{"formula": "MnFeGe₂", "sg": "No. 65", "xc": "DFT (r2SCAN)", "volume [Å³ per atom]": 15}
{"formula": "Sc3Fe2RuGa9", "sg": "P4/mmm", "xc": "DFT (r2SCAN)", "volume [Å³ per atom]": 16}
{"formula": "Cs₂Co₃FeTe₄", "sg": "No. 1", "case": "(100) surface plane", "xc": "DFT (r2SCAN)", "surface energy [J/m²]": 0.3}
{"formula": "brownmillerite Sr₂Fe₂O₅", "sg": "No. 57", "xc": "r2SCAN+U", "bulk modulus [GPa]": 128}
{"formula": "LaCuAl", "sg": "No. 189", "case": "(11-21) surface plane", "xc": "r2SCAN+rVV10", "surface energy [J/m²]": 1.3}
{"formula": "RbSc3In3(NO2)F20", "sg": "P-1", "xc": "hybrid DFT (HSE06)", "calculated least direct gap [eV]": 5.71}
{"formula": "Hg5GaP2O", "sg": "P-1", "xc": "r2SCAN+rVV10", "magnetic moment [μB per atom]": 0.0}
{"formula": "Pb₂SnO₄ (lead-tin yellow type I)", "sg": "No. 55", "xc": "hybrid DFT (HSE06)", "calculated band gap [eV]": 3.2}